Simulation summary

melilite-type Sr2CdGe2OS6 by DD-PBE0 -> calculated electronic band gap 4.14 eV [experiment: band gap = 3.13 eV (tetragonal)]
Ir3Co (Imm2) by HSE06 -> calculated electronic band gap 0.00 eV
orthorhombic In2 Ir1 O6 (Pnnm), (001)-oriented surface, thickness t = 13.1 Å by PBEsol -> calculated electronic band gap 0.00 eV
tetragonal Rh5 Si1 Zn4 (P4/mmm), (101)-oriented surface, thickness t = 8.7 Å by N12 -> calculated electronic band gap 0.00 eV
orthorhombic Ca2 Mg1 N4 W1 (Pmn21), (110)-oriented surface, thickness t = 9.5 Å by HISS -> calculated electronic band gap 3.29 eV
orthorhombic Pd1 Sn1 Zr1 (Pnma) by HSE12s -> calculated electronic band gap 0.00 eV
orthorhombic Co1 Rh2 Ru2 (Immm) by r2SCAN -> calculated electronic band gap 0.00 eV
CsCdBr2Cl (P4/mmm) by LDA -> calculated electronic band gap 0.73 eV
orthorhombic dicalcium plumbide (Pnma), (100)-oriented surface, thickness t = 7.4 Å by HSE06 -> calculated electronic band gap 0.47 eV [experiment: bulk Ca2Pb (PbCl2 type, Pnma): band gap = 0.46 eV]
tetragonal P1 S4 Sc4 (I4/m), (110)-oriented surface, thickness t = 17.3 Å by HSE06 -> calculated electronic band gap 0.00 eV
Ca2AlGeAs (P21/m), (010) surface, 4.2 Å film by HSE06 -> calculated electronic band gap 0.82 eV
monoclinic Se10 Sn2 Ti2 Zr1 (C2/m) by HSE06+D3(BJ) -> calculated electronic band gap 0.72 eV
InGa2AlS6 (C2/c), (001) surface, 6.2 Å film by HSE06 -> calculated electronic band gap 3.12 eV
L12 MnNi3 (Pm-3m), (311)-oriented surface, thickness t = 6.3 Å by HISS -> calculated electronic band gap 0.00 eV [experiment: bulk MnNi3 (ordered fcc, Pm-3m): band gap = 0 eV (metallic, no gap)]
monoclinic Ba1 Bi1 Li4 Sb1 (P2/m) by HSE06 -> calculated electronic band gap 0.89 eV
monoclinic C3 Co1 N2 P1 Sr3 (Pm) by r²SCAN50 -> calculated electronic band gap 3.01 eV